First-principles data

Calculations on the O-Mg pair (O<sub>P</sub>–Mg<sub>In</sub>) in zinc-blende indium monophosphide in F-43m (q = 0) with r2SCAN yield a Bader charge of In (one atom 2.8 Å from the defect's centre) of 0.95 e, a Bader charge of In (mean over 2 atoms 2.9 Å from the defect's centre) of 0.95 e, a Bader charge of P (mean over 3 atoms 3.2 Å from the defect's centre) of -1.03 e, a Bader charge of P (mean over 5 atoms 4.2 Å from the defect's centre) of -0.83 e, a Bader charge of In (mean over 2 atoms 4.4 Å from the defect's centre) of 0.81 e and a Bader charge of P (mean over 3 atoms 5.0 Å from the defect's centre) of -0.83 e.

With rev-vdW-DF2 with HSE06 band edges, we obtain for a Pd-on-Pb substitution (Pd<sub>Pb</sub>) in tetragonal perovskite lead(II) titanate (each chemical potential set to the energy per atom of the pure element) (remark: not checked against measurements) a formation energy with Fermi level in mid gap of 2.57 eV and a most stable charge with Fermi level in mid gap of 0.00 e.

Calculations on B3-type AlN with cation-site occupancies of 8.33% Mg and 8.33% Sn (relaxed lattice parameters and positions (zero stress), one Al<sub>40</sub>Mg<sub>4</sub>Sn<sub>4</sub>N<sub>48</sub> SQS, no configurational averaging) with HSE06 on r²SCAN+rVV10 geometries (remark: not checked against measurements) yield an energy relative to the wurtzite phase of 34.5 meV per formula unit.

Calculations on the Zr-Sc pair (Zr<sub>Hf</sub>–Sc<sub>Hf</sub>) in o-hafnium(IV) oxide in Pca2<sub>1</sub> (charge 0, spin 1/2, about C1 symmetry, nucleus: Hf with 7 O at 2.02 to 2.25 Å, 2.25 Å from the atom with the most spin) with HSE06 (remark: the electron may be partly the host's own) yield a net spin on the atom (in its Voronoi cell) of -0.011 electrons, a net p spin on the atom (in its PAW sphere) of -0.001 electrons and a net d spin on the atom (in its PAW sphere) of -0.011 electrons.

With PBEsol on rescaled r²SCAN geometries, we obtain for a freestanding 1.14 nm thick membrane with (001) surface orientation, made of tantalum monophosphide in I4<sub>1</sub>md (8 atomic layers thick, inequivalent surfaces, Ta-terminated top covered by an ordered hydrogen overlayer at 9 atoms nm⁻²) (remark: this method missed its lab check on elements' work functions) a work function (mean of the top and bottom faces) of 5.31 eV.

Calculations on the gas-phase protolysis Pt(MeCp)(CH3)F2 + HF → Pt(MeCp)F3 + CH4 with PBE0-D3(BJ)//ωB97X-D3(BJ) (remark: the same calculation in ωB97M-V missed its lab check on transition metals' reaction enthalpies) yield a reaction enthalpy at 298 K of 55.5 kJ/mol.

Calculations on interstitial Cu in alpha-Al2O3 in R-3c (net spin 1 μB at charge +2 and 0 μB at charge +1) with r2SCAN yield a mass-weighted displacement ΔQ between the charge states (+2/+1) of 1.31 amu^½ Å and a largest displacement of an atom between the charge states (+2/+1) of 0.15 Å.

Calculations on the recoil ejection of Mg from the surface of hydroxylated MgO(111), with 13.1 bridging OH per nm² (Mg atom 2.02 Å below the topmost atom, with 6 Mg-O bonds to the surface, recoil along the outward surface normal, 0.91 nm² cell, 0 K) with r²SCAN molecular dynamics (remark: not checked against measurements) yield an outward kinetic energy left to the Mg once it has escaped (estimated after a recoil of 22.13 eV) of 2.40 eV, an outward kinetic energy left to the Mg once it has escaped (estimated after a recoil of 24.82 eV) of 6.50 eV, an outward kinetic energy left to the Mg once it has escaped (estimated after a recoil of 26.18 eV) of 7.94 eV and an outward kinetic energy left to the Mg once it has escaped (estimated after a recoil of 27.62 eV) of 9.46 eV.

Calculations on the cleavage of Si<sub>2</sub>H<sub>6</sub>* into SiH<sub>3</sub>SiH<sub>2</sub>* and H* on the (111) face of iridium predosed with 2.5 Me-amd per square nanometre (1.61 nm² cell, Me-amd: N,N'-dimethylacetamidinate) with r²SCAN+rVV10//rev-vdW-DF2 (remark: not checked against measurements; it may split as it lands; a bond is so stretched that an adsorbate may be little more than its pieces) yield a reaction energy (each species adsorbed separately) of -2.52 eV.

With PBE0-D3(BJ)/SMD//B3LYP-D4, we obtain for the aqueous cleavage of the Si-Sb bond of SiH2(OH)-SbH2 (a cluster model of antimony-doped silicon) by HF with H3O⁺ (associative mechanism, not the lowest pathway located, 3 additional explicit waters, preformed etchant complex at 1 mol/L) (remark: this method missed its lab check) a Gibbs energy barrier at 25 °C (largest rise from the reactants or any minimum reached first) of 85.2 kJ/mol.

Calculations on the reaction SiH2I2* → SiHI2* + H* on Si-terminated tetragonal WSi2(112) precovered with 14.5 F per nm² (1.24 nm² cell) with harmonic transition-state theory on optB88-vdW//rev-vdW-DF2 (remark: the same calculation in rev-vdW-DF2 missed its lab check on clean surfaces' barriers; the surface itself rearranges; the layer rearranges into a lower form than its reference; the layer has a lower arrangement that the search missed; counts from the reactant's rearranged layer; may include a further rebuilding of the surface; only an estimate, as no saddle converged) yield a log10 of the forward rate constant in s⁻¹ (200 °C) of -3.5, a log10 of the forward rate constant in s⁻¹ (300 °C) of -0.6 and a log10 of the forward rate constant in s⁻¹ (400 °C) of 1.4.

With r²SCAN+rVV10//rev-vdW-DF2, we obtain for the reaction Ru(dmbd)(CO)3* → Ru(dmbd)(CO)2* + CO* on Ru(0001) precovered with 7.5 CO per nm² (1.59 nm² cell, dmbd: 2,3-dimethylbutadiene) (remark: the same calculation in rev-vdW-DF2 missed its lab check on clean surfaces' barriers) an activation barrier from the adsorbed reactant of 0.21 eV, an energy of the transition state relative to the gas-phase reactant of -3.72 eV and an energy of the transition state less that on the clean surface, both relative to the gas of 0.50 eV.

Calculations on a parallel-plate capacitor of wurtzite-type AlN(0001) with both Pt(111) plates grounded (8 cation planes thick, fcc Pt strained to fit the film, abrupt single-domain model, with 1 N removed and 1 O added for each outermost cation at its top interface, polarized away from the top interface) with LDA on r²SCAN+rVV10 geometries (remark: not checked against measurements; an electrode reconstructed; an electrode reconstructed in the reference capacitor; includes any change in the interface's reconstruction) yield an energy change from the stoichiometric interface (relative to N2 and O2 at 0 K, uncorrected) of -3.03 eV per N replaced.

Calculations on an oxygen divacancy (V<sub>O</sub>–V<sub>O</sub>) in ordered Hf<sub>0.5</sub>Zr<sub>0.5</sub>O<sub>2</sub> in Pc (O sites coordinated by 2 Hf + 1 Zr (mean bond 2.11 Å) and by 2 Hf + 2 Zr (mean bond 2.19 Å), magnetic moment 1 μB for q = +3 and 0 μB for q = +2, q = +3 in its metastable geometry) with DD-r²SCAN (remark: one charge is never the lowest (negative U); the pair isn't bound at some charges; such barriers missed their lab check, and real ones can be far lower) yield a Marcus capture barrier (electron capture at charge +3) of 0.45 eV.

With r2SCAN, we obtain for Al on B's site next to N on B's site in h-BN in P63/mmc (at the measured lattice, charge 0) a Bader charge of N (one atom 2.8 Å from the defect's centre) of -2.24 e, a Bader charge of N (one atom 3.0 Å from the defect's centre) of -2.31 e, a Bader charge of B (mean over 2 atoms 3.3 Å from the defect's centre) of 2.21 e, a Bader charge of B (mean over 2 atoms 3.4 Å from the defect's centre) of 2.22 e, a Bader charge of B (one atom 3.6 Å from the defect's centre) of 2.21 e and a Bader charge of B (one atom 3.7 Å from the defect's centre) of 2.21 e.

Calculations on the band of the Si-C stretch of CH3 bonded to Si (one mode per cell) at the reacting site after the step SiH3CH3(g) → SiH3* + CH3* (at the two atoms of one dimer (bare Si and bare Si)) on Si(001)-(2×1) slab with the remaining surface sites passivated by hydrogen (in-plane cell area of 2.4 nm²) with r²SCAN+rVV10 (remark: not checked against measurements; the product may have lower forms) yield an infrared intensity (per cell, field normal to the surface) of 3.9 km/mol.